Cr$_2$SnO$_5$ (No. 52) by r2SCAN+U+rVV10 → crystallographic density D$_x$ 5.94 g/cm3, energy relative to competing phases 120 meV atom⁻¹
TiN$_2$O$_6$ (No. 1) by r2SCAN+U+rVV10 → crystallographic density D$_x$ 2.42 g/cm3, energy relative to competing phases 25 meV atom⁻¹
YSi$_2$N$_3$ (No. 38) by DFT-r2SCAN → crystallographic density D$_x$ 4.07 g/cm3, energy relative to competing phases 82 meV atom⁻¹, E$_{coh}$ 6.01 eV per atom
CoTi$_7$N$_8$ (No. 225) by DFT-r2SCAN → crystallographic density D$_x$ 5.56 g/cm3, energy relative to competing phases 42 meV atom⁻¹, E$_{coh}$ 6.44 eV per atom, total density of states (TDOS) at E$_F$ 0.37 per eV per atom
Ca$_4$C$_3$ (No. 12) by DFT-r2SCAN → crystallographic density D$_x$ 2.08 g/cm3, energy relative to competing phases 10 meV atom⁻¹, E$_{coh}$ 4.64 eV per atom, total density of states (TDOS) at E$_F$ 0.36 per eV per atom
SrW$_4$Ge (No. 51) by DFT-r2SCAN → crystallographic density D$_x$ 12.22 g/cm3, energy relative to competing phases 91 meV atom⁻¹, E$_{coh}$ 6.41 eV per atom, total density of states (TDOS) at E$_F$ 0.50 per eV per atom
SrPtS$_2$ (No. 63) by DFT-r2SCAN → crystallographic density D$_x$ 6.04 g/cm3, energy relative to competing phases 160 meV atom⁻¹, E$_{coh}$ 4.69 eV per atom
Nb$_2$VO$_5$ (No. 36) by r2SCAN+U → crystallographic density D$_x$ 5.72 g/cm3, energy relative to competing phases -10 meV atom⁻¹
W$_4$MnSi$_2$ (No. 46) by DFT-r2SCAN → crystallographic density D$_x$ 14.15 g/cm3, energy relative to competing phases 123 meV atom⁻¹, E$_{coh}$ 6.41 eV per atom, total density of states (TDOS) at E$_F$ 0.53 per eV per atom
Nb$_4$Mn$_5$Ge$_3$ (No. 12) by DFT-r2SCAN → crystallographic density D$_x$ 8.13 g/cm3, energy relative to competing phases 77 meV atom⁻¹, E$_{coh}$ 4.73 eV per atom, total density of states (TDOS) at E$_F$ 0.50 per eV per atom
Ce2Co3P2N2 (P4/nmm) by r2SCAN+rVV10 → crystallographic density D$_x$ 7.59 g/cm3, energy relative to competing phases 23 meV atom⁻¹, E$_{coh}$ 5.64 eV per atom, total density of states (TDOS) at E$_F$ 0.71 per eV per atom
InBS$_3$ (No. 9) by r2SCAN+rVV10 → crystallographic density D$_x$ 3.61 g/cm3, energy relative to competing phases 36 meV atom⁻¹, E$_{coh}$ 4.23 eV per atom
MnCo$_2$B (No. 38) by DFT-r2SCAN → crystallographic density D$_x$ 7.53 g/cm3, energy relative to competing phases 188 meV atom⁻¹, E$_{coh}$ 4.81 eV per atom, total density of states (TDOS) at E$_F$ 0.33 per eV per atom
YMoSe$_3$ (No. 155) by r2SCAN+rVV10 → crystallographic density D$_x$ 5.63 g/cm3, energy relative to competing phases 238 meV atom⁻¹, E$_{coh}$ 4.89 eV per atom
W$_2$RhZn (No. 129), without spin polarization by DFT-r2SCAN → crystallographic density D$_x$ 15.08 g/cm3, E$_{coh}$ 5.90 eV per atom, total density of states (TDOS) at E$_F$ 0.439 per eV per atom
Cs$_3$LiGe$_4$ (No. 62) by DFT-r2SCAN → crystallographic density D$_x$ 4.07 g/cm3, energy relative to competing phases -26 meV atom⁻¹, E$_{coh}$ 2.73 eV per atom